Mg<sub>2</sub>SrSi<sub>2</sub> (I4/mmm) (same cell size and shape as BaMg<sub>2</sub>Si<sub>2</sub>) was studied in PBEsol (remark: doubtful: two programs disagree under PBEsol), where its Drude plasma energy (mean over directions) equals 3.026 eV, its resistivity times mean free path, ρλ (mean over directions) equals 30.91 10⁻¹⁶ Ω m² and its resistivity times mean free path, ρλ (along c) equals 29.05 10⁻¹⁶ Ω m².

Within PBEsol, GaIn<sub>2</sub>As<sub>2</sub>Sb (P-3m1) (strained +1.12% in shear between [0001] and [1-100]) (remark: doubtful: differences from other cells or methods may come from unequal k-meshes, smearings or other settings) is found to have a Drude plasma energy (mean over directions) of 6.162 eV and a resistivity times mean free path, ρλ (mean over directions) of 12.73 10⁻¹⁶ Ω m².

Within PBEsol, La2CuSi3 (P-6m2) (on the lattice of La2AgSi3) is found to have a Drude plasma energy (mean over directions) of 3.565 eV, a Drude plasma energy (in the basal plane) of 4.237 eV, a Drude plasma energy (along c) of 1.489 eV, a resistivity times mean free path, ρλ (mean over directions) of 19.40 10⁻¹⁶ Ω m², a resistivity times mean free path, ρλ (in the basal plane) of 13.93 10⁻¹⁶ Ω m² and a resistivity times mean free path, ρλ (along c) of 90.17 10⁻¹⁶ Ω m².

Within r2SCAN, AlAgZr<sub>2</sub> (Pmmm) (remark: doubtful) is found to have a Drude plasma energy (mean over directions) of 5.092 eV.

Within r2SCAN+rVV10, NiRhMg<sub>4</sub> (I422) is found to have a Drude plasma energy (mean over directions) of 5.701 eV, a Drude plasma energy (in the basal plane) of 6.213 eV, a Drude plasma energy (along c) of 4.507 eV, a resistivity times mean free path, ρλ (mean over directions) of 11.99 10⁻¹⁶ Ω m², a resistivity times mean free path, ρλ (in the basal plane) of 10.21 10⁻¹⁶ Ω m² and a resistivity times mean free path, ρλ (along c) of 18.40 10⁻¹⁶ Ω m².

Within PBEsol, Ag<sub>2</sub>CaAs<sub>2</sub> (P-3m1) is found to have a Drude plasma energy (mean over directions) of 4.250 eV, a Drude plasma energy (in the basal plane) of 4.177 eV, a Drude plasma energy (along c) of 4.392 eV, a resistivity times mean free path, ρλ (mean over directions) of 16.14 10⁻¹⁶ Ω m², a resistivity times mean free path, ρλ (in the basal plane) of 16.04 10⁻¹⁶ Ω m² and a resistivity times mean free path, ρλ (along c) of 16.36 10⁻¹⁶ Ω m².

Within PBEsol, VNbN<sub>2</sub> (Imm2) (uniaxial strain ∥ [001]: +2.4%) (remark: doubtful) is found to have a Drude plasma energy (mean over directions) of 1.724 eV.

ZnMgBa (P4/nmm) (same cell size and shape as BaMgAu) was studied in r2SCAN, where its Drude plasma energy (mean over directions) equals 3.956 eV, its Drude plasma energy (in the basal plane) equals 4.624 eV, its Drude plasma energy (along c) equals 2.050 eV, its resistivity times mean free path, ρλ (mean over directions) equals 17.60 10⁻¹⁶ Ω m², its resistivity times mean free path, ρλ (in the basal plane) equals 13.04 10⁻¹⁶ Ω m² and its resistivity times mean free path, ρλ (along c) equals 58.63 10⁻¹⁶ Ω m².